Calculated properties

Q: What does one-shot HSE06 on r²SCAN+rVV10 orbitals and geometries give for a polar o-phase (Pca21) Hf0.5Zr0.5O2 (111) film with 8 layers of metal ions and vacuum on both sides (polar axis c, Hf and Zr in alternate planes, with 4 H2O taken up on each face and 1 × (H⁺ taken off on the positive face and H⁺ added on the negative face) per 45 Å² cell) (remark: not checked against measurements)?
A: The surface energy (mean of both faces, relative to the crystal and free H2O at 0 K) is -0.2 J/m², the energy relative to the bulk monoclinic (P21/c) phase and free H2O at 0 K is 36.5 meV per cation, the energy of the crystal that it was cut from relative to the bulk monoclinic (P21/c) phase is 66.1 meV per cation and the energy change from the bare film (per cell, taking up H2O, negative if favorable) is -8.732 eV.

Q: What does LDA on r²SCAN+rVV10 geometries give for Pmn21-HfO2 (polar orthorhombic) as a freestanding (110) slab 5 cation layers thick (indexed on a 3.4 × 5.1 × 3.8 Å cell, with 2 H2O taken up on each face per 47 Å² cell) (remark: the same calculation in r2SCAN+rVV10 missed its lab check)?
A: The surface energy (mean of both faces, relative to the crystal and free H2O at 0 K) is 0.3 J/m² and the energy change from the bare film (per H2O taken up, negative if favorable) is -1.887 eV.

Task: estimate the r²SCAN on r²SCAN+rVV10 geometries result for a free-standing (010) film of 4 cation layers cut from polar orthorhombic (Pca21) ZrO2 (polar axis c, in-plane lattice relaxed, with areas as cut, bare) (remark: not checked against measurements).
Answer: surface energy (mean of both faces) 1.8 J/m², energy relative to the bulk monoclinic (P21/c) phase 806.8 meV per cation, energy of the crystal that it was cut from relative to the bulk monoclinic (P21/c) phase 50.0 meV per cation and magnitude of the difference between its faces' vacuum levels 0.00 eV